Calculated properties

w-Zn₀.₆₇Mg₀.₃₃O with 2.08% Se on the anion sublattice, zero pressure, single Zn₃₂Mg₁₆O₄₇Se SQS realization, uniform (no nucleation or domain walls) switching through the layered hexagonal structure / r2SCAN+rVV10 / mean displacement of the anion sublattice relative to the cation sublattice 1.197 Å / effective charge of an anion over its travel -1.99 e
(Mg, Si)-codoped w-GaN with Mg on 16.7% and Si on 16.7% of cation sites, ε = 0% (biaxial), (0001) film, Ga₃₂Mg₈Si₈N₄₈ SQS supercell, collective wurtzite-to-wurtzite inversion via the layered-hexagonal geometry / r2SCAN+rVV10 / mean displacement of the anion sublattice relative to the cation sublattice 1.250 Å / effective charge of an anion over its travel -2.99 e
Pca2₁ Hf₀.₅Zr₀.₅O₂ with Mg on 6.25% and Nb on 12.5% of the cation sites, σ = 0, one Hf₁₃Zr₁₃Nb₄Mg₂O₆₄ SQS supercell, coherent polarization reversal with polar/spacer layer exchange / r2SCAN+rVV10 / mean displacement of the anion sublattice relative to the cation sublattice 0.555 Å / effective charge of an anion over its travel -1.99 e
(Mg, Si)-codoped w-AlN with Mg on 8.33% and Si on 8.33% of cation sites, ε = -2% (biaxial), (0001) film, Al₄₀Mg₄Si₄N₄₈ SQS supercell, collective wurtzite-to-wurtzite inversion via the layered-hexagonal geometry / r2SCAN+rVV10 / mean displacement of the anion sublattice relative to the cation sublattice 1.248 Å / effective charge of an anion over its travel -2.94 e
polar orthorhombic (Pca21) ZrO₂ with Er on 6.25% of the cation sites and compensating vacancies on 1.56% of the O sites, ε = -2% (biaxial), (111) film, Zr₃₀Er₂O₆₃ SQS supercell, uniform P reversal, spacer and polar layers trading places / r2SCAN+rVV10 / mean displacement of the anion sublattice relative to the cation sublattice 0.563 Å / effective charge of an anion over its travel -1.98 e
(Be, Hf)-codoped w-GaN with Be on 12.5% and Hf on 12.5% of cation sites, zero pressure, single Ga₃₆Be₆Hf₆N₄₈ SQS realization, uniform (no nucleation or domain walls) switching through the layered hexagonal structure / r2SCAN+rVV10 / mean displacement of the anion sublattice relative to the cation sublattice 1.206 Å / effective charge of an anion over its travel -2.97 e
polar orthorhombic (Pca21) HfO₂ with Er on 6.25% of the cation sites and compensating vacancies on 1.56% of the O sites, ε = -2% (biaxial), (111) film, Hf₃₀Er₂O₆₃ SQS supercell, uniform P reversal, spacer and polar layers trading places / r2SCAN+rVV10 / mean displacement of the anion sublattice relative to the cation sublattice 0.568 Å / effective charge of an anion over its travel -1.95 e
(Zn, Ge)-codoped w-AlN with Zn on 16.7% and Ge on 16.7% of cation sites, zero pressure, single Al₃₂Zn₈Ge₈N₄₈ SQS realization, uniform (no nucleation or domain walls) switching through the layered hexagonal structure / r2SCAN+rVV10 / mean displacement of the anion sublattice relative to the cation sublattice 1.226 Å / effective charge of an anion over its travel -2.97 e
HfO₂ (polar orthorhombic, No. 29) doped with Y on 6.25% of cation sites and H on 3.12% of anion sites, 0 GPa, one Hf₃₀Y₂O₆₂H₂ quasirandom supercell, spatially uniform +P to −P switching, tetragonal pathway / r2SCAN+rVV10 / mean displacement of the anion sublattice relative to the cation sublattice 0.554 Å / effective charge of an anion over its travel -1.88 e
polar orthorhombic (Pca21) ZrO2 with Ca on 3.12% of the cation sites and Nb on 6.25% of the cation sites, stress-free, one quasi-random Zr29Nb2CaO64 cell, uniform polarization reversal with the polar and spacer layers swapping roles / r2SCAN+rVV10 / mean displacement of the anion sublattice relative to the cation sublattice 0.575 Å / effective charge of an anion over its travel -1.98 e
ZrO₂ in the polar orthorhombic Pca2_1 structure with N substituted on 3.12% and F on 3.12% of the anion sites, stress-free Zr₃₂O₆₀N₂F₂ supercell, uniform polarization switching with interchange of the polar and nonpolar layers / r2SCAN+rVV10 / mean displacement of the anion sublattice relative to the cation sublattice 0.558 Å / effective charge of an anion over its travel -1.95 e
polar orthorhombic (Pca21) ZrO2 with Ce on 12.5% of the cation sites, (111) film at -2% biaxial strain, one quasi-random Zr28Ce4O64 cell, uniform polarization reversal with oxygen crossing the cation planes, through Pbcm / r2SCAN+rVV10 / mean displacement of the anion sublattice relative to the cation sublattice 0.727 Å / effective charge of an anion over its travel -2.03 e